First-principles data

Ir6Zn5Ge(010) surface (Cmmm, no. 65), film thickness 19.1 Å | DFT-HSE06 (remark: doubtful: it includes the strain energy of another functional's geometry) | surface energy γ: 1.99 J/m²
YbRu2Ge2(100) surface (I4/mmm, no. 139), film thickness 4.2 Å | r²SCAN+SOC (remark: doubtful: it includes the strain energy of another functional's geometry) | surface energy γ: 1.86 J/m²
TiPt(110) surface (P4/mmm, no. 123), film thickness 9.8 Å | DFT-r2SCAN | surface energy γ: 2.29 J/m²
CaLaNiCu(110) surface (Amm2, no. 38), film thickness 4.3 Å | DFT-PBEsol | surface energy γ: 0.92 J/m²
BaMnPtO6 (P312), (11-20) surface, 10.2 Å film | LDA+U (remark: doubtful: it includes the strain energy of another functional's geometry) | surface energy γ: 1.22 J/m²
Sr4CaO5(001) surface (I4/m, no. 87), film thickness 10.1 Å | SCAN+rVV10 (remark: doubtful: it includes the strain energy of another functional's geometry) | surface energy γ: 0.75 J/m²
Mn2Sn3O8(100) surface (C2/m, no. 12), film thickness 10.0 Å | MACE-MPA-0 (machine-learned potential) | surface energy γ: 0.57 J/m²
PtZn3(100) surface (Pmmn, no. 59), film thickness 6.5 Å | MACE-MPA-0 (machine-learned potential) | surface energy γ: 0.85 J/m²
NaAg2AsO4(100) surface (I-42m, no. 121), film thickness 12.3 Å | DFT-HSE06 | surface energy γ: 0.64 J/m²
InGa4PAs4 (Imm2), (100) surface, 8.1 Å film | DFT-PBEsol | surface energy γ: 0.66 J/m²
Al2O3(010) surface (C2/c, no. 15), film thickness 11.5 Å | r²SCAN+D3(BJ)-ATM | surface energy γ: 1.94 J/m² [expt.: Al2O3 (phase not stated): mean surface energy = 0.9 J/m²]
IrRhZnSn(110) surface (F-43m, no. 216), film thickness 8.8 Å | DFT-r2SCAN | surface energy γ: 1.30 J/m²
ThCu2P2 (P-3m1), (11-20) surface, 5.9 Å film | r²SCAN+SOC (remark: doubtful: it includes the strain energy of another functional's geometry) | surface energy γ: 1.21 J/m²
MgLa2ZrO6(010) surface (P21/c, no. 14), film thickness 5.8 Å | DFT-PBEsol | surface energy γ: 1.14 J/m²
LaScP(100) surface (I4/mmm, no. 139), film thickness 4.2 Å | r²SCAN+SOC (remark: doubtful: it includes the strain energy of another functional's geometry) | surface energy γ: 1.01 J/m²
Na2CN2(010) surface (C2/m, no. 12), film thickness 14.8 Å | DFT-HSE06 | surface energy γ: 0.29 J/m²
Sc2PBi(11-20) surface (P63/mmc, no. 194), film thickness 9.4 Å | r²SCAN+SOC (remark: doubtful: it includes the strain energy of another functional's geometry) | surface energy γ: 1.17 J/m²
Y2Pt2Sn(100) surface (P4/mbm, no. 127), film thickness 11.4 Å | DFT (LDA) (remark: doubtful: it includes the strain energy of another functional's geometry) | surface energy γ: 1.58 J/m²
BaHfAs2(11-20) surface (P63/mmc, no. 194), film thickness 10.0 Å | rMS-RPBEl (remark: doubtful: it includes the strain energy of another functional's geometry) | surface energy γ: 0.68 J/m²
M-fergusonite LuNbO4(010) surface, film thickness 16.2 Å | PET-OMat-S+D3(BJ) (machine-learned potential) | surface energy γ: 1.46 J/m²
Mg4La2AuAg(110) surface (Amm2, no. 38), film thickness 4.0 Å | DFT-PBEsol | surface energy γ: 0.98 J/m²
VCr8(100) surface (I4/mmm, no. 139), film thickness 8.5 Å | DFT-r2SCAN (remark: doubtful: a missing or small moment may come from starting with too little spin, or none) | surface energy γ: 4.04 J/m²
BaZrWN4(100) surface (P21/m, no. 11), film thickness 10.9 Å | DFT-PBEsol | surface energy γ: 0.98 J/m²
Na (Im-3m), (111) surface, 4.8 Å film | DFT-HSE06 (remark: doubtful: it includes the strain energy of another functional's geometry) | surface energy γ: 0.25 J/m² [expt.: Na (bcc, Im-3m): mean surface energy = 0.273 J/m² (polycrystal, ultrasonic measurement)]